Simulation summary

- alpha-Al2O3 (R-3c), Hf on Al's site next to La on Al's site, charge +2, spin 1/2, about C1 symmetry, nucleus: Al with 6 O at 1.77 to 2.23 Å, 2.23 Å from the atom with the most spin: DD-PBE0 on HSE06 geometries quadrupole coupling eQVzz/h of ²⁷Al -8.28 MHz, net spin on the atom (in its Voronoi cell) -0.007 electrons
- AlN, (Ti_Al–Si_Al) defect complex, charge +1, spin 1/2, about C1 symmetry, nucleus: Al with 4 N at 1.88 to 1.89 Å, 3.13 Å from the atom with the most spin: r²SCAN on HSE06 geometries quadrupole coupling eQVzz/h of ²⁷Al -1.76 MHz, net spin on the atom (in its Voronoi cell) 0.004 electrons